{"formula": "In₂Ge₂O₇", "sg": "Fd3̄m, no. 227", "case": "nickel substituting for indium (Ni_In), 1-in-8 replacement", "xc": "HSE06", "calculated widest band gap in the vicinity of the Fermi level [eV]": 1.222, "calculated occupied-unoccupied gap [eV]": 1.076, "net spin magnetisation per cell [μB]": 3, "largest local magnetic moment (spin contribution) [μB]": 2.067, "measured": "undoped In2Ge2O7 (C2/m): band gap 4.43 eV"}
{"formula": "TaWN₂ (112̄0)", "sg": "P3m1, no. 156", "case": "7.5 Å slab", "xc": "HSE06", "remark": "doubtful: the cells may differ in a second way, such as a distortion that only some of them made, so their differences needn't come from the stated change", "calculated energy gap [eV]": 0.17}
{"formula": "NiCu₃Al₆ (112̄0)", "sg": "P3m1, no. 156", "case": "8.2 Å slab", "xc": "PBEsol", "electron work function [eV]": 4.71}
{"formula": "CuV₂O₆", "sg": "P1̄, no. 2", "xc": "EV93", "net magnetic moment μ [μB/atom]": 0.11}
{"formula": "BaRhTeO₆ (112̄0)", "sg": "P312, no. 149", "case": "5.2 Å slab", "xc": "r2SCAN", "surface energy [J/m2]": 1.03}
{"formula": "Pd₂In", "sg": "Pnma, no. 62", "case": "gold substituting for palladium (Au_Pd) (site 1 of 2), 1-in-16 replacement", "xc": "HSE03", "average DOS within approximately ±0.4 eV of the Fermi level [states/eV per atom]": 0.305}
{"formula": "H₈CdCuO₄Cl₄", "sg": "P1̄, no. 2", "xc": "LDA", "largest local magnetic moment (spin contribution) [μB]": 0.513}
{"formula": "ordered Ge₀.₄Si₀.₆", "sg": "I4̄m2, no. 119", "case": "neutral native silicon interstitial (Siᵢ), supercell of 30 atoms, under germanium-rich conditions", "xc": "PET-MAD-S 1.6 (machine-learned potential)", "defect formation enthalpy ΔHf [eV]": 4.28}
{"formula": "PdTa2Te6", "sg": "C2/m", "case": "sheet, 2 layers", "xc": "r2SCAN", "electron work function [eV]": 4.80}
{"formula": "Y₂Pt₆Si (0001)", "sg": "R3̄m, no. 166", "case": "17.3 Å slab", "xc": "AM05", "average DOS within approximately ±0.2 eV of the Fermi level [states/eV per atom]": 0.290}
{"formula": "NiAs-type TiS (112̄0)", "case": "4.8 Å slab", "xc": "PBEsol", "surface energy [J/m2]": 1.46}
{"formula": "LaLu₂TaO₇", "sg": "Cmcm, no. 63", "case": "titanium substituting for tantalum (Ti_Ta), 1-in-4 replacement", "xc": "r2SCAN+D3(BJ)", "remark": "doubtful: the moment doesn't fit the electron count, so bands are partly filled on this k-mesh", "calculated widest band gap in the vicinity of the Fermi level [eV]": 3.529, "calculated occupied-unoccupied gap [eV]": 0.000}
{"formula": "AgAl₅", "sg": "P3m1, no. 156", "case": "indium substituting for aluminum (In_Al) (site 6 of 10), 1-in-40 replacement", "xc": "LDA", "remark": "doubtful: it includes the strain energy of another functional's geometry", "substitution energy [eV]": 0.65}
{"formula": "ordered Cd₀.₅Zn₀.₅Se (1 0 0)", "sg": "Pmn2₁, no. 31", "case": "4.1 Å slab", "xc": "HSE06", "IP [eV]": 6.57}
{"formula": "Ca₂Zn₃Ga₄Si", "sg": "C222, no. 21", "case": "mercury substituting for gallium (Hg_Ga) (site 2 of 3), 1-in-12 replacement", "xc": "r2SCAN", "a-axis lattice constant [angstrom]": 5.861, "unit-cell edge length b [angstrom]": 5.853, "unit-cell edge length c [angstrom]": 11.00, "mean distance between the dopant and its 4 nearest neighbours [angstrom]": 2.663, "volumetric strain based on volume per atom [%]": 1.373}
{"formula": "Co₂Pd₂Ni (1 1 0)", "sg": "I4mm, no. 107", "case": "3.7 Å slab", "xc": "HSE06", "calculated energy gap [eV]": 0.00}
{"formula": "W₃Se₅Te", "sg": "Cm, no. 8", "xc": "GFN1-xTB (tight binding)", "remark": "doubtful: it relaxed to a cell whose proportions differ from the given one's by over 8%", "cell volume per atom [Å³/atom]": 18.9}
{"formula": "ordered ZrSe₁.₅Te₀.₅", "sg": "C2/m, no. 12", "case": "2D slab, N = 2 layers", "xc": "r2SCAN", "calculated energy gap [eV]": 0.20}
{"formula": "Ti5Pt5Ge3Si2", "sg": "R3m", "xc": "PBEsol", "bulk elastic modulus [GPa]": 172}
{"formula": "GeSeTe", "sg": "Pmm2, no. 25", "case": "2D slab, 1 layer thick", "xc": "LDA", "formation energy from the elements [eV per atom]": 0.08}
{"formula": "BaMnFeP₂", "sg": "I4̄m2, no. 119", "xc": "BEEF-vdW", "remark": "doubtful: it includes the strain energy of another functional's geometry", "formation energy from the elements [eV per atom]": -0.78}
{"formula": "Mg₃Ag₄Al", "sg": "I4/mmm, no. 139", "case": "gold substituting for magnesium (Au_Mg) (14-fold site), dopant: Au, 6.67%", "xc": "HSE06", "average DOS within approximately ±0.4 eV of the Fermi level [states/eV per atom]": 0.217}
{"formula": "Sn₃Ge₂Si₇", "sg": "Cm, no. 8", "case": "neutral tin vacancy (V_Sn) (next to 1 Ge, 1 Si and 2 Sn), 36-atom simulation cell", "xc": "r2SCAN", "average outward displacement of the defect's nearest neighbors [angstrom]": -0.371, "maximum change in position of a host atom [angstrom]": 0.546}
{"formula": "FeCoZn", "sg": "I4mm, no. 107", "xc": "HSE06", "remark": "doubtful: it includes the strain energy of another functional's geometry", "formation energy from the elements [eV per atom]": -0.11}